Computed values

tetragonal Sr₂AlBiO₆ in I4/m, #87 by DFT (PBEsol) (remark: without LO-TO splitting) -> top zone-centre optical mode 703 cm^-1